Computed values

HSE06@PBE gives an ultrathin sheet of WMo2S3Se3 (Cm) (2-layer-thick film) (remark: doubtful) an ionization potential of 5.50 eV.

rSCAN predicts that the (11-20) surface of hexagonal LiO (P63/mmc) (7.9 Å film) has an ionization potential of 4.90 eV.

PBE+D3(BJ) predicts that an ultrathin sheet of ordered In0.5Ga0.5S0.5Se0.5 (P6_3mc) (layer number N = 1) has an ionization potential of 5.86 eV.

DFT (LDA) predicts that an ultrathin sheet of SnBiSbS4 (R3m) (2-layer-thick film) (remark: doubtful) has an ionization potential of 5.56 eV.

B3LYP gives an ultrathin sheet of ZrSnS4 (P2/m) (2-layer-thick film) an ionization potential of 7.40 eV.

DFT (r2SCAN) predicts that the (101) surface of rutile GeO2 (P42/mnm) (7.3 Å film) has an ionization potential of 7.64 eV.

DFT (PBE) predicts that GaP (11-20) (R-3m) (3.9 Å slab) has an ionization potential of 5.02 eV. Experiment gives GaP (F-43m) an ionisation energy of 5.86 eV.

DFT (r2SCAN) gives ordered In0.5Al0.5N (100) (Pna2_1) (8.6 Å slab) an ionization potential of 5.42 eV.

DFT (PBEsol) gives ordered Al0.5Ga0.5P (11-20) (P3m1) (3.9 Å slab) an ionization potential of 5.78 eV.

hybrid DFT (HSE06) predicts that an ultrathin sheet of MoW2S3Te3 (remark: doubtful) has an ionization potential of 6.14 eV.

PBE+D3(BJ) predicts that an ultrathin sheet of BiSbTe3 has an ionization potential of 5.07 eV.

AM05 predicts that 3C-SiC (110) (20.0 Å layer with hydrogen surface passivation) has an ionization potential of 4.94 eV.

DFT (r2SCAN) gives a sheet of LiSbO2 (P4mm) (1 layer) (remark: doubtful) an ionization potential of 5.37 eV.

revPBE predicts that ordered Mg0.5Hg0.5S (11-20) (R3m) (8.3 Å slab) has an ionization potential of 6.09 eV.

DFT (LDA) predicts that the (11-20) surface of TaSiC2 (R3m) (6.4 Å film) has an ionization potential of 4.36 eV.

DFT (r2SCAN) predicts that Zn2CdHg3Te6 (010) (Cm) (20.1 Å slab) has an ionization potential of 5.22 eV.

DFT (LDA) predicts that Ag2SnTe3 (100) (Imm2) (4.6 Å slab) has an ionization potential of 5.01 eV.

rev-vdW-DF2 predicts that an ultrathin sheet of MnBi2Te4 (R-3m) (2-layer-thick film) has an ionization potential of 4.81 eV.

optB86b-vdW predicts that an ultrathin sheet of GeSb2Te4 (R3m) (layer number N = 1) (remark: doubtful) has an ionization potential of 5.37 eV.

DFT (r2SCAN) predicts that Rb2PdC2 (11-20) (P-3m1) (5.3 Å slab) has an ionization potential of 1.42 eV.

HSEsol gives Cd2HgSeTe2 (11-20) (P3m1) (6.7 Å slab) an ionization potential of 5.77 eV.

DFT (LDA) gives zinc-blende GaAs (110) (16.0 Å slab) an ionization potential of 5.08 eV. Experimentally, it has an ionisation energy of 5.47 eV ((110) face, 300 K, photoelectric threshold).

HSE06@PBE gives GaB2N3 (100) (Imm2) (4.1 Å slab) an ionization potential of 6.55 eV.

optB88-vdW gives diamond cubic Si (110) (Fd-3m) (3.8 Å layer with hydrogen surface passivation) an ionization potential of 5.35 eV.

HSE06@PBE predicts that an ultrathin sheet of Zn2GeP2Cl2 (C2) (2-layer-thick film) (remark: doubtful) has an ionization potential of 4.43 eV.

rVV10 gives an ultrathin sheet of PbSiCTe (R3m) (2-layer-thick film) (remark: doubtful) an ionization potential of 4.29 eV.

DFT (PBE) predicts that the (11-20) surface of InGaPSb (P3m1) (8.5 Å film) has an ionization potential of 4.84 eV.

DFT (PBE) gives Ga6P3Sb2As (100) (C2) (18.4 Å slab) an ionization potential of 4.81 eV.

DFT (PBEsol) gives the (11-20) surface of MgCd3S2Te2 (R3m) (4.3 Å film) an ionization potential of 5.80 eV.

r²SCAN+D3(BJ) gives an ultrathin sheet of ordered W0.5Mo0.5S1.5Se0.5 (Cm) (2-layer-thick film) (remark: doubtful) an ionization potential of 5.81 eV.

PBE+D3(BJ) gives an ultrathin sheet of 2H-SnS2 (2-layer-thick film) an ionization potential of 6.73 eV. Experimentally, SnS2 (P-3m1) has an ionisation energy of 6.44 eV (single crystal, 300 K, slight surface contamination, possible band bending, XPS).

PBE+D3 predicts that an ultrathin sheet of ordered Ga0.5Al0.5Te (P3m1) (2-layer-thick film) has an ionization potential of 5.21 eV.